Q: What does DFT-r2SCAN give for AuZn2Ga (space group P21/m)?
A: The nearest-neighbour Zn–Zn distance is 2.55 Å and the shortest Au–Ga bond length is 2.63 Å.